Computed values

According to r2SCAN, Ag4(SO4)Te (P213) has an electron effective mass of 0.36 m_e.

At the r2SCAN level, Sr<sub>2</sub>IrPt<sub>3</sub>Sn<sub>4</sub> (P-4m2, tetragonal) shows an orbital-resolved DOS at E<sub>F</sub> for Sr 4d (eV⁻¹ per Sr atom) of 0.39, an orbital-resolved DOS at E<sub>F</sub> for Ir 5d (eV⁻¹ per Ir atom) of 1.08, an orbital-resolved DOS at E<sub>F</sub> for Pt 5d (eV⁻¹ per Pt atom) of 0.32, an orbital-resolved DOS at E<sub>F</sub> for Sn 5s (eV⁻¹ per Sn atom) of 0.036 and an orbital-resolved DOS at E<sub>F</sub> for Sn 5p (eV⁻¹ per Sn atom) of 0.39.

According to r²SCAN+U, MnIn<sub>3</sub>O<sub>6</sub> (R-3, rhombohedral) has a first-neighbor distance r(Mn–O) of 1.93 Å and a first-neighbor distance r(In–O) of 2.09 Å.

At the r2SCAN level, Cu<sub>2</sub>CoGa (F-43m, cubic) shows a perceptual lightness L* of 83, a redness (a*) of 5, a color parameter b* of 4 and a metric chroma C*<sub>ab</sub> of 6.

According to r2SCAN, Nb<sub>2</sub>Pd<sub>3</sub> (I4/mmm, tetragonal) has a first-neighbor distance r(Nb–Pd) of 2.79 Å and a smallest palladium–palladium separation d<sub>min</sub> of 2.82 Å.

At the r²SCAN+rVV10 level, SmHIBr (R3m) shows a conduction-band effective mass parallel to the ab plane of 1.4 m_e and an electron mass parallel to the c-axis of 0.72 m_e.

According to r²SCAN+rVV10, AgCoTe<sub>4</sub> (C2/m, monoclinic) (remark: metallic, and in good metals electrons carry most of the heat) has a bulk/shear modulus ratio of 1.79, a compressional wave velocity of 3.36 km s⁻¹, a transverse wave speed c<sub>T</sub> of 1.90 km s⁻¹, an average sound velocity of 2.12 km s⁻¹, a T<sub>D</sub> of 216 K and a κ<sub>L</sub>,min of 0.47 W/m·K.

According to r2SCAN, Ti<sub>5</sub>NbSn<sub>2</sub> (I4/mmm, tetragonal) has a main component V<sub>zz</sub> of the EFG tensor at Nb of -3.06 ×10²¹ V/m², a quadrupole asymmetry parameter for niobium of 0.00, a Nb quadrupolar coupling magnitude of 23.7 MHz, a highest ν<sub>NQR</sub>(Nb) of 3.95 MHz, a main component V<sub>zz</sub> of the EFG tensor at Sn of 3.08 ×10²¹ V/m² and a quadrupole asymmetry parameter for tin of 0.90.

At the r²SCAN+rVV10 level, Rb<sub>6</sub>MgS<sub>4</sub> (P6<sub>3</sub>mc, hexagonal) shows a Rb 4p PDOS per atom integrated over occupied states of 6.0, a centroid of the occupied Rb 4p PDOS (E<sub>VBM</sub> = 0) of -10.63 eV, a S 3p PDOS per atom integrated over occupied states of 5.4 and a centroid of the occupied S 3p PDOS (E<sub>VBM</sub> = 0) of -0.65 eV.

At the r²SCAN+rVV10 level, IrSeBr (P3m1, trigonal) shows an E<sub>form</sub> of -0.33 eV per atom.

According to r2SCAN, Ti<sub>6</sub>Ga<sub>5</sub>Al (C2/m, monoclinic) has a first-neighbor distance r(Ga–Al) of 2.76 Å, a smallest titanium–titanium separation d<sub>min</sub> of 2.78 Å and a smallest gallium–gallium separation d<sub>min</sub> of 2.79 Å.

According to r2SCAN, CaGeSe2 (P4/mmm) has a r2SCAN band gap without spin-orbit coupling of 0.58 eV.